Task: estimate the r2SCAN result for Mg in hcp Ru at the symmetric tilt grain boundary with boundary plane (10-11) and rotation axis [1-210] (replacing Ru at the most open boundary site, coverage of one solute atom per 0.66 nm²) (remark: this method missed its lab check).
Answer: solute binding energy relative to a substitutional site in bulk Ru, negative if bound -0.31 eV